DFT results

Crystal & Space group & Case & Functional & Remark & Substitution energy E$_{sub}$ [eV] \\
\hline
calcium ruthenium oxide (CaRuO$_4$) & I4$_1$/amd & osmium substituting for ruthenium, 1 in every 8 substituted & MACE-MPA-0 (machine-learned potential) & - & -0.53 \\
tantalum tungsten selenide (Ta$_4$WSe$_{10}$) & - & antimony substituting for tantalum (site 4 of 4) in a sheet, 1 in every 8 substituted & rMS-RPBEl & doubtful: it includes the strain energy of another functional's geometry & 3.01 \\
BaIrIn$_4$ intermetallic & Pmma & germanium substituting for indium (next to 2 Ir), 1 in every 16 substituted & PET-MAD-S 1.6 (machine-learned potential) & - & 0.22 \\
Cu$_3$In intermetallic & P6$_3$/mmc & mercury substituting for indium, 1 in every 6 substituted & HSE & doubtful: it includes the strain energy of another functional's geometry & 0.39 \\
TiAl$_2$ intermetallic & I4$_1$/amd & tungsten substituting for aluminum (next to 8 Al and 4 Ti), 1 in every 16 substituted & MACE-MPA-0 (machine-learned potential) & - & 0.85 \\
Cd3Zn2S5 & Cm & In substituting for Cd (site 2 of 3), 1 in 9 & PET-OMat-S (machine-learned potential) & - & 0.54 \\
KAcCl4 & P4/mmm & Cs substituting for K, 1 in 4 & HSE & - & 0.14 \\
ZrHfCS & P$\bar{3}$m1 & tellurium substituting for sulfur, 1 in every 8 substituted & HSE & - & 2.73 \\